First-principles data

[PBEsol] AsHf₆Sb₂, (101̄0)-cut slab, about 13 Å thick (on the ordered crystal's own axes): electron work function = 4.0 eV
[LDA] NiAs-type IrSn in P63/mmc, Ca substituting for Sn, 6.25% Ca: density of states within about 0.4 eV of the Fermi energy = 0.453 states/eV per atom
[LDA] ordered Cs₀.₅NaLi₁.₅Bi in P3m1: formation energy = -0.5 eV per atom
[r²SCAN+D3(BJ)-ATM] N₂OZr₂ in I4/mmm, (100) face, 10.0 Å film: theoretical lowest direct band-gap energy E_dir = 2.838 eV
[PBEsol] SrMg2O3 in Immm: incompressibility = 120 GPa
[PBEsol] NbVC in C2/m, (010) surface, 7.5 Å film: theoretical energy gap = 0.0 eV
[PBEsol] AuInSn in Cm, indium-site cadmium (Cd_In) (site 2 of 4), 1 in 12: lattice parameter a = 8.039 Å, length of lattice vector b = 4.637 Å, cell length c = 15.67 Å, average distance from the dopant site to its 4 nearest neighbors = 2.884 Å, atomic volume change ΔΩ/Ω_0 = -0.245 %
[optB88-vdW] AgBa₂Pd₃Sb₄ in P4̄m2, neutral boron at an interstitial site (Bᵢ), 30-atom cell, from the pure elements (remark: doubtful: it includes the strain energy of another functional's geometry): formation energy E_f = 2.1 eV
[PBEsol] K₆O₂Se in P3̄1m, (112̄0) face, 3.4 Å film: CBM depth below vacuum = 1.5 eV
[r²SCAN+SOC] ordered Hf₀.₅Ti₁.₅C in P6₃/mmc, neutral interstitial carbon (Cᵢ), 48-atom cell, from the pure elements (remark: doubtful: it includes the strain energy of another functional's geometry): formation energy E_f = -2.3 eV
[HSE06] MgCu2SiSe4 in Pmn21, Co substituting for Cu, 1 in 8: substitutional energy = 0.0 eV
[PBEsol] Mg2Cd2HgTe5 in C2, neutral Te vacancy (next to 1 Cd, 1 Hg and 2 Mg), 30-atom cell: theoretical widest DOS gap near the Fermi level E_F = 1.384 eV, theoretical ε(lowest unoccupied) − ε(highest occupied) = 1.384 eV
[r2SCAN] O₄SrY₂ in I4₁/amd, strontium-site sodium (Na_Sr), 1 in 4: net spin magnetisation per cell = 1 μ_B, max. atomic spin moment m_s = 0.112 μ_B
[HSEsol+SOC] Ni2AlSi2Ge in P21 (remark: doubtful: it includes the strain energy of another functional's geometry): ΔE_mix vs. C2221 Ni₂AlGe₃ and C2221 Ni₂AlSi₃ = 4.766 meV per atom
[r2SCAN] Ga₂OY₆ in Fm3̄m: formation energy = -0.9 eV per atom
[HSE06] SnTi₂ in Cmcm: theoretical energy gap = 0.0 eV